First-principles data

Cs2Sb2TeSe3 in P1 by PET-OMat-S+D3(BJ) (machine-learned potential) (remark: without LO-TO splitting) → highest zone-center phonon frequency 222 cm-1
ZrCoGe in Pnma, +2% uniaxial strain along [010], other dimensions held by PET-OMAD-S (machine-learned potential) → energy relative to the unstrained cell 4.136 meV/atom, uniaxial stress, positive in tension 4.350 GPa
Ca2Al2Se5 in P-3m1 by rev-vdW-DF2 → mean electron effective mass 0.18 m_e
ordered Cd0.5Hg0.5Se in Fd-3m by r2SCAN+SOC → density of states within about 0.4 eV of the Fermi level 0.378 states/eV per atom
ordered Zr0.75Ti0.25CoGe in Pm, +1.6% uniaxial strain along [100] by DFT-LDA → density of states within about 0.4 eV of the Fermi level 0.739 states/eV per atom
LaNiO2 in R-3m, on the lattice of GdNiO2 by GGA-PBEsol → mean distance to the nearest neighbour 1.877 Å, mean distance from the La site to its 6 nearest neighbours 2.322 Å
NaBeAs in P63/mmc, +2% biaxial strain in the (10-10) plane by r²SCAN → energy relative to the unstrained cell 5.135 meV/atom, mean in-plane stress, positive in tension 2.121 GPa
Ba2IrPtSe6 in Fm-3m by HSE (remark: doubtful) → density of states within about 0.2 eV of the Fermi level 0.746 states/eV per atom